1. Sb2SeTe2 (P21/m), 2D slab, number of layers: 2: rVV10 cleavage energy 0.42 J/m²
2. InSb2Te4 (R-3m), 2D slab, number of layers: 2: rev-vdW-DF2 (remark: doubtful: two programs disagree under rev-vdW-DF2) cleavage energy 0.43 J/m²